Simulation summary

Within HSE, VMo₂CrO₆ (R3, rhombohedral) (at p = 2 GPa) is found to have a calculated band-gap energy of 0.0 eV.

Within GGA-PBEsol, La4Cu3Zn (P4/mmm) (at 8 GPa) is found to have an average volume per atom of 21 A^3/atom.

Within HSE, Li₂CaOTe (P4/mmm, tetragonal) is found to have a calculated band-gap energy of 2.9 eV.

Within HSE, MgAu₂Al (P4/mmm, tetragonal) is found to have a bulk modulus K of 112 GPa.

Within revTPSS, Li₂SnF₆ (P3̄1m, trigonal) (at the lattice parameters of Li₂PbF₆) is found to have a calculated band-gap energy of 5.3 eV.

Within GGA-PBEsol, Cs₂K₃NaH₄F₂ (C2, monoclinic) ((001) in-plane biaxial strain of +0.5%) is found to have a lowest optical phonon frequency at Γ (imaginary shown as negative) of -53.13 cm⁻¹, a direction-averaged optical dielectric constant of 2.705 and a long-wavelength index of refraction (isotropic average) of 1.645.

Ti2V3Mn (R-3m) was studied in HSE, where its E_form equals 0.2 eV/atom.

Ti₂TaPd₃Ge₃ (Amm2, orthorhombic) was studied in PET-OMAD-S (machine-learned potential), where its Hill-averaged shear modulus G_H equals 62.39 GPa, its VRH Young's modulus equals 166.6 GPa, its polycrystalline Poisson's ratio ν (Hill average) equals 0.335, its longitudinal sound velocity v_l (polycrystalline) equals 5.063 km/s, its S-wave velocity of the polycrystalline material equals 2.522 km/s and its elastic Debye temperature θ_D equals 339.3 K.

Within r²SCAN, Be₃MgS₂Se₂ (R3m, rhombohedral) is found to have an E_form of -1.1 eV/atom.

Within vdW-DF3-opt2, In₄PAs₂Sb (P4̄2m, tetragonal) is found to have an average volume per atom of 30 A^3/atom.

InGaSc₄N₆ (Cm, monoclinic) was studied in HSEsol+SOC, where its calculated smallest valence-to-conduction band gap at the same k-point equals 2.568 eV.

NbMoRh2Pt2Zn2 (C222) was studied in SevenNet-l3i5 (machine-learned potential), where its E_form equals -0.4 eV/atom.

Ca₃Sn₂PbTe₆ (C2/m, monoclinic) ((001) in-plane biaxial strain of +1%, no out-of-plane cell relaxation) was studied in GGA-PBEsol, where its calculated smallest valence-to-conduction band gap at the same k-point equals 0.449 eV.

BeCN₂ (I4̄2d, tetragonal) (at p = 3 GPa) was studied in evGW0@PBEsol, where its calculated band-gap energy equals 7.0 eV.

Within GGA-PBEsol, Sc₂Te (P4/nmm, tetragonal) is found to have an E_form of -0.7 eV/atom.

Within HSE, MgIrZn₂ (I4̄m2, tetragonal) is found to have a density of states N(E) averaged over approximately E_F ± 0.2 eV of 0.281 states/eV per atom and a Fermi-surface average of v_F of 7.872 10⁵ m/s.